First-principles data

crystal, space group, system, functional, remark, result
Co₄Ag, #166, -, HSE06, -, magnetic moment 1.53 μB/atom
SrHgBi, #186, -, PBEsol, -, cell volume per atom 30.6 Å³/atom
ScCo2Ga2, I4/mmm, -, TASK, -, DOS near EF (about ±0.4 eV) 0.658 states/eV per atom
TaNbMn₂Ni₄, #123, 1/1 SL, WC, doubtful: it includes the strain energy of another functional's geometry, formation energy -0.19 eV/atom
Hf₃SnN, #63, -, r2SCAN, -, calculated energy band gap 0.00 eV
NbSe₂H, #160, -, SCAN+rVV10, -, formation energy -0.84 eV/atom
HfNiAuSi₂, #119, -, LDA, -, DOS near EF (about ±0.4 eV) 0.358 states/eV per atom
Rb₂MnBr₂Cl₂, #35, 2/2 SL, PET-OMat-S (machine-learned potential), not the ground state, formation energy -1.63 eV/atom
β-Sn, #141, -, r2SCAN, -, DOS near EF (about ±0.4 eV) 0.445 states/eV per atom
Sc₂SeSF₂, #25, 3/3 SL, r2SCAN, -, electron band mass 0.51 m_e
LaZrScSi, #38, 1/1 SL, PET-MAD-S 1.6 (machine-learned potential), -, G_VRH 25.64 GPa; Hill-averaged Young's modulus 67.40 GPa; Γ-point frequency of the computational cell's topmost phonon branch 226.2 cm^-1; VRH Poisson's ratio 0.314; longitudinal sound velocity vl (polycrystalline) 4.324 km s⁻¹; vt (polycrystal) 2.250 km s⁻¹
Y₆Ru₄ZnCd, #123, 1/1 SL, MS1, "doubtful: differences from other cells or methods may come from unequal k-meshes, smearings or other settings", DOS near EF (about ±0.4 eV) 0.604 states/eV per atom
TaSeS, R-3m, 4 + 4 superlattice, rev-vdW-DF2, -, cell volume per atom 20.9 Å³/atom
Li2Cd2Ag, P4/n, 2 + 2 superlattice, r2SCAN, -, DOS near EF (about ±0.4 eV) 0.283 states/eV per atom
Sr₃MgSe₄, #123, -, r2SCAN, -, orientationally averaged effective hole mass (harmonic average) 0.501 m_e
Pb₄SSeTe₂, #166, -, PBEsol, -, electron band mass 0.12 m_e
Ti2HfTaC2N2, C2/m, 2 + 2 superlattice, HSE06, -, DOS near EF (about ±0.4 eV) 0.272 states/eV per atom
Sc₂VPO₈, #119, 1/1 SL, PBEsol, -, cell volume per atom 11.1 Å³/atom
Ti₆AlSn, #187, 1/1 SL, HSE06, -, calculated energy band gap 0.00 eV
CoNiPt₂, #47, 3/3 SL, PBEsol, -, DOS near EF (about ±0.4 eV) 1.325 states/eV per atom; spin polarisation near the Fermi level -41.01 %; largest on-site spin moment 1.845 μ_B
ZrGeO₄, #65, -, MACE-MPA-0 (machine-learned potential), -, G_VRH 96.34 GPa; Hill-averaged Young's modulus 248.4 GPa; Γ-point frequency of the computational cell's topmost phonon branch 742.1 cm^-1; VRH Poisson's ratio 0.289; longitudinal sound velocity vl (polycrystalline) 7.707 km s⁻¹; vt (polycrystal) 4.198 km s⁻¹
Mg₂Au₄AlGa, #187, 2/2 SL, r2SCAN, -, formation energy -0.50 eV/atom
VIr₃, #221, -, PBEsol, -, formation energy -0.49 eV/atom
CaRhSiN, #129, -, r2SCAN, -, unit-cell parameter a 3.889 Å; unit cell dimension c 8.269 Å; theoretical density 4.914 g/cm3; ⟨dNN⟩ 2.005 Å; mean nearest-neighbor distance dNN(Si) 1.678 Å
Sc₄Mn₄Si₃Ge, #6, -, BEEF-vdW, -, magnetic moment 0.78 μB/atom
Ag₂B, #194, -, LDA, -, cell volume per atom 13.3 Å³/atom
TaFe₂Ni₂Zn, #115, 2/2 SL, r2SCAN, doubtful, cell volume per atom 12.5 Å³/atom
InAlSb2, P63mc, -, PBEsol, -, DOS near EF (about ±0.4 eV) 0.416 states/eV per atom
LiNbO3-type ZnGeO₃, #161, -, LAK, -, energy at which optical absorption first reaches 10 per micrometre 4.410 eV; reflectance R at λ = 589 nm 11.60 %; optical constant n at 589 nm 2.033; k at 589 nm 0.000; optical constant n at 193 nm 2.252; k at 193 nm 0.452
InSb₂Se, -, isolated sheet, LDA, -, DOS near EF (about ±0.2 eV) 0.600 states/eV per atom
TaNbRu2Co2Al2, P-4m2, 2 + 2 superlattice, SOGGA, -, calculated energy band gap 0.00 eV
ordered Mo₀.₅W₀.₅Al₅, #149, 1/1 SL, EAM (force field), -, cell volume per atom 17.0 Å³/atom